Calculated properties

r2SCAN meta-GGA predicts that Sn7SiO16 (space group Immm) has a bulk modulus of 213 GPa.
r2SCAN meta-GGA predicts that Sc₅Zr₄N₁₀ (space group C2/m) has a bulk modulus of 216 GPa.
r2SCAN meta-GGA predicts that K₃Nb₃O₆(BO₃)₂ (space group P31m) has a bulk modulus of 125 GPa.
r²SCAN+rVV10 gives Ta4SeS (space group P4mm) a bulk modulus of 92 GPa.